Calculated properties

Formula, Symmetry, Case, Theory, Remark, Result
bare (100) face of W, -, "one impact of a neutral 8 eV He atom, incident along the normal, on a line that passes 0.42 Å from W at the top and 1.76 Å from W 1.5 Å below the top, slab at 0 K, at the moment of the greatest force on the projectile", r2SCAN molecular dynamics, "one trajectory, not a mean", force felt by the impacting particle 34.0 eV/Å; projectile distance to the closest tungsten atom 1.24 angstrom; projectile depth coordinate measured from the host's highest atom (positive into the solid) -1.15 angstrom; kinetic energy of the projectile 0.66 eV
Y(SH)⁺ formation via neutral loss of SH from Y(SH)2⁺ in the gas phase, -, -, ωB97M-V//ωB97X-D3(BJ), not checked against measurements, ΔE of dissociation at 0 K 3.73 eV
amorphous Ga-Zn oxide (Ga:Zn = 1:2), -, "O atom (bonded to 2 Ga and 2 Zn at 1.88 to 2.09 Å), defect-free, quenched sample 2", HSE06 on r2SCAN geometries, such values missed their lab check; a learned potential made the glass, NQCC C_Q for ¹⁷O -1.92 MHz
isolated system of one neutral zinc atom and one neutral tin atom, -, lowest unrestricted SCF solution located, scalar-relativistic r2SCAN, -, net unpaired electron count at an internuclear distance of 1.4 Å 2; net unpaired electron count at an internuclear distance of 1.5 Å 2; net unpaired electron count at an internuclear distance of 1.6 Å 2; net unpaired electron count at an internuclear distance of 1.8 Å 2; net unpaired electron count at an internuclear distance of 2 Å 2; net unpaired electron count at an internuclear distance of 2.2 Å 2
BaSn3, No. 194, structure optimized with r2SCAN, LAK + Boltzmann transport with a constant mean free path, the same calculation in r2SCAN missed its lab check; so anisotropic that a polycrystal's value can lie far from the mean, "295 K ordinary Hall coeff. (low field, B along a, − for electrons, + for holes) -1.74 ×10⁻¹⁰ m³/C; low-field ordinary Hall coeff. (295 K, B ∥ c, n-type negative) -12.2 ×10⁻¹⁰ m³/C; direction-averaged ordinary low-field Hall coefficient RH at 295 K (negative for electrons) -5.23 ×10⁻¹⁰ m³/C"
Σ59 (7-13)[11-2] symmetric tilt grain boundary in rock-salt TaC, -, -, DFT (r2SCAN), not checked against measurements, grain-boundary energy γGB 2.352 J m⁻²; excess volume per unit area 0.49 angstrom
a-C:H network whose H atomic fraction is 36% (represented by C96H54), -, one CH4 molecule, PBE0-D3(BJ) on r2SCAN+rVV10 geometries, not checked against measurements; the glass is a bond-switching model, "incorporation energy at the lowest-energy site (relative to the isolated gas species, negative if bound, median of 5 supercells) -0.29 eV"
formation of CH2N* and H* from CH2NH* on the Mo/N-terminated β-Mo2N(001) slab, -, -, rev-vdW-DF2, -, "length of the breaking N-H bond in the transition state 1.52 angstrom; rigid-slab imaginary frequency at the first-order saddle point, given as a positive number 1205 cm⁻¹; net charge on the adsorbate at the saddle point (Bader partitioning) -1.00 e; zero-point energy contribution to the forward activation barrier -0.19 eV"
otherwise H-covered Si(110), -, "reaction CH3* + H* → CH4(g) (recombinative desorption) at two bonded surface atoms (Si-CH3 and Si-H), 1.25 nm² cell", r2SCAN+rVV10, this method missed its lab check on barriers, "E_act, measured from the start of the reaction coordinate 2.98 eV; reverse activation barrier measured from the adsorbed final state 1.13 eV"
Zr2Ni2Sn, P42/mnm, r2SCAN structure, hybrid DFT (HSE06), -, ballistic conductance per unit area across the (001) plane 0.312 ×10¹⁵ S/m²; ballistic conductance per unit area across the (100) plane 0.216 ×10¹⁵ S/m²; ballistic conductance per unit area across the (110) plane 0.206 ×10¹⁵ S/m²; ballistic conductance per unit area across the (101) plane 0.274 ×10¹⁵ S/m²; ballistic conductance per unit area across the (111) plane 0.258 ×10¹⁵ S/m²
amorphous InGaZnO_x (In/Ga/Zn molar ratio 5/1/3), -, "O atom (neighbours Zn at 1.93 Å (which has 3 O), In at 2.18 Å (5 O), In at 2.22 Å (5 O), In at 2.24 Å (5 O); 2.61 Å from the defect) at an O vacancy (charge +1; the missing O was bonded to 2 In and 2 Zn; nearest metals Zn at 2.0 Å, Zn at 2.0 Å, In at 2.5 Å, In at 2.7 Å and Zn at 2.8 Å)", DFT (r2SCAN), not checked against measurements; a learned potential made the glass; it may ionize in a larger cell; this form is never the stable one in HSE06, ¹⁷O Fermi contact term -49.0 MHz; smallest-magnitude principal value of the ¹⁷O hyperfine tensor -42.2 MHz; principal ¹⁷O hyperfine coupling constant of intermediate magnitude -42.4 MHz; ¹⁷O HFC tensor principal value of greatest magnitude -62.3 MHz
Ta2O5 with an amorphous structure, -, "reaction Ta-O + HF → Ta-F + H-O of one molecule with one Ta-O bond, on average for 2 bonds taken as representative", PBE0-D3(BJ) on r2SCAN+rVV10 geometries, "barely checked against measurements; a learned potential made the glass; probably about 0.2 eV too low, to judge by coupled cluster on molecules; the search is unsure in glasses with a metal; many such bonds gave no path; the molecule may have easier ways to react; at some sites the attacked bond doesn't fully break; at some sites a higher saddle may lie on the way", reaction barrier measured from the free molecule and the empty glass 1.56 eV
AlFI2(a) → AlI2(a) + F(a) on CoAl(110)-Al/Co, -, -, harmonic transition-state theory on optB88-vdW//rev-vdW-DF2, "the same calculation in rev-vdW-DF2 missed its lab check on barriers; a bond is so stretched that an adsorbate may be little more than its pieces; the barrier may be too low, as DFT didn't follow the whole path", "common logarithm of the rate constant of the back reaction in s⁻¹ per site, at 300 °C and unit coverages 6.5"
wurtzite Al0.75Sc0.25N with Mg on 2.08% of the cation sites and Hf on 2.08% of the cation sites, -, "stress-free, one quasi-random Al34Sc12HfMgN48 cell", DFT-PBEsol, the same calculation in r2SCAN+rVV10 missed its lab check, in-plane optical dielectric constant (perpendicular to c) 5.27; high-frequency relative permittivity ε∞ along c 5.55
gaseous HfCl(OH)3, -, name: chlorotrihydroxohafnium, B2GP-PLYP-D3(BJ)//ωB97X-D3(BJ), not checked against measurements, VIE 11.13 eV; adiabatic ionization energy 10.65 eV
bare Mo(110) slab, -, "reaction Mo(CO)6 → Mo(CO)5* + CO* at a full inhibitor layer of isopropanol (bound by iPrOH → C3H7O* + ½ H2; 3.9 per nm²), less one molecule per cell,, surface cell area 1.54 nm²", rev-vdW-DF2//r2SCAN+rVV10, "not checked against measurements; the inhibitors move aside, over an unknown barrier", ΔEr for forming the adsorbed products from the non-interacting reactants -4.37 eV
titanium trialuminide, No. 139, "Al_Ti-V_Ti pair, Strukturbericht D0_22", RPBE, the same calculation in r2SCAN missed its lab check on diffusion in compounds, effective defect formation energy in the stoichiometric compound at 300 °C 2.43 eV
boron nitride, No. 216, "(Al_B–V_B) defect complex, in the lowest-lying minimum on its diffusion path", DFT-PBEsol, a rival form or path lies close; not checked against measurements, "charge-state -3 relaxation volume, Fermi level pinned to the valence band edge 11.5 Å³; relaxation volume at charge -3, Fermi level at the bottom of the conduction band 10.2 Å³"
vapor-phase elimination of atomic O from TiO(OH)2 to give Ti(OH)2, -, -, CCSD(T)//ωB97X-D3(BJ), not checked against measurements; some of this molecule's thresholds have a large triples correction, BDE(0 K) 7.06 eV
gaseous VOF3⁻, -, "doublet, anion of: trifluorooxovanadium", ωB97X-D3(BJ), -, V-O internuclear distance 1.588 angstrom; vanadium–fluorine distance (centre to ligand) 1.831 angstrom; narrowest F–V–F angle 102 °; ∠(F–V–F)_max 108 °; minimum F-V-O angle 107 °; widest F–V–O angle 118 °
F2 adsorbed on bare Ru(0001), -, "coverage 0.99 per nm², reacted: split into 2 × F (on Ru), 1 F-F bond opened", vdW-DF2, -, "shortest interfacial F-Ru bond, adsorbate F to substrate Ru 2.27 angstrom"
zinc-blende Ge0.5Si0.5, No. 216, point defect P_i, r2SCAN with HSE06 band edges, a lower state may be missing; a charge may not be stable, ZPL of the conduction-band-to-defect transition (initial charge state +1) 0.62 eV; relaxation energy for electron capture in charge state +1 0.52 eV; mean phonon energy ħω for electron capture at q = +1 18 meV; Huang–Rhys factor (lower bound) for electron capture in the +1 charge state 29.7; classical barrier for nonradiative electron capture in the +1 charge state 0.00 eV
the gas-phase reaction Ti(NMe2)3(OtBu) → Ti(NMe2)3(OH) + Me2C=CH2, -, -, transition-state theory on PBE0-D3(BJ)//ωB97M-V, not checked against measurements, base-10 logarithm of the high-pressure limiting rate constant (in s⁻¹) at 200 °C -13.4; base-10 logarithm of the high-pressure limiting rate constant (in s⁻¹) at 300 °C -8.7; base-10 logarithm of the high-pressure limiting rate constant (in s⁻¹) at 400 °C -5.3
niccolite (nickel arsenide), -, structure optimized with r2SCAN, LAK + Boltzmann transport with a constant mean free path, not checked against measurements; the lattice has imaginary phonons at 295 K in one or more functionals, "transverse orbital magnetoresistance ratio averaged over three axes for field times mean free path of 100 T nm 0.75 %; transverse orbital magnetoresistance ratio averaged over three axes for field times mean free path of 1000 T nm 24 %; orbital Δρ/ρ (B ∥ I, three-axis average, Bℓ = 100 T nm) 0.47 %; orbital Δρ/ρ (B ∥ I, three-axis average, Bℓ = 1000 T nm) 9.6 %"
the first transition state in the aqueous cleavage of the Si-Ge bond of SiH2(GeH3)-GeH3 (a cluster model of SiGe) by OH⁻ with N(CH3)4⁺, -, "3 further explicit waters, etchant at 1 mol/L, its parts already together, associative path; at this point: Si-O forms", ωB97M-V/SMD//B3LYP-D4, a structure keeps a stray imaginary mode; the vibrations don't confirm a saddle, Wiberg bond order between the central Si and the leaving Ge 0.98; IAO atomic charge at the Si centre 0.36 e; intrinsic atomic orbital (IAO) charge of the departing germanium 0.21 e; WBI of the forming Si–O bond 0.17
Ni in place of one Co atom 0.1 Å below the Co/Si-terminated CoSi(100) surface, -, -, RPBE on rescaled rev-vdW-DF2 geometries, the same calculation in rev-vdW-DF2 missed its lab check on pure metals, energy of segregation from the corresponding site 4.3 Å deep to this site (negative if favorable) -0.36 eV
reaction Ta((CH3)3CN)(NH3)* → Ta((CH3)3CN)* + NH3* on N-terminated ε-TaN(10-11), -, -, harmonic transition-state theory on RPBE//rev-vdW-DF2, "the barrier may be too low, as DFT didn't follow the whole path", "log10 kf(200 °C) in s⁻¹ 8.5; log10 kf(300 °C) in s⁻¹ 9.3; log10 kf(400 °C) in s⁻¹ 9.8; common logarithm of the rate constant of the back reaction in s⁻¹ per site, at 300 °C and unit coverages 7.8"
wurtzite aluminum nitride, No. 186, "(V_N–H_i) defect complex, charge +2, atom: N with 5 Al at 1.92 to 2.32 Å, 4.8 Å from the defect", PBEsol ΔSCF on r2SCAN geometries, such values missed their lab check; the H fills the vacancy, change in nitrogen 1s binding energy from its perfect-crystal value 1.27 eV
gas-phase ion-pair formation e⁻ + BMe2(NSi2H6) → BMe2⁺ + NSi2H6⁻ + e⁻, -, -, PBE0-D3(BJ)//ωB97X-D3(BJ), not checked against measurements, "Eth (thermochemical, 0 K) 8.81 eV"
ZnCl⁻ formation through loss of neutral O2CH in DEA to gaseous ZnCl(O2CH), -, -, r2SCAN-D4//ωB97X-D3(BJ), not checked against measurements, "Eth (thermochemical, 0 K) 2.06 eV"
an isolated pair of neutral V and Os atoms, -, "lowest electronic state found, head-on collision, by centre-of-mass energy", scalar-relativistic LDA, "not checked against measurements; lacks spin-orbit coupling, which matters here", minimum interatomic separation R_min in a collision at 1 eV 1.466 angstrom; minimum interatomic separation R_min in a collision at 3 eV 1.435 angstrom; minimum interatomic separation R_min in a collision at 10 eV 1.357 angstrom; minimum interatomic separation R_min in a collision at 30 eV 1.229 angstrom; minimum interatomic separation R_min in a collision at 100 eV 1.035 angstrom
gaseous SiMe3(NEt2), -, name: (diethylamino)trimethylsilane, binary-encounter-Bethe (BEB) theory on Hartree-Fock orbitals with an ωB97M-V threshold, not checked against measurements, total electron ionization cross section at 50 eV 23.3 Å²; total electron ionization cross section at 70 eV 24.7 Å²; total electron ionization cross section at 100 eV 24.0 Å²; total electron ionization cross section at 200 eV 19.0 Å²; total electron ionization cross section at 500 eV 11.0 Å²; total electron ionization cross section at 1000 eV 6.66 Å²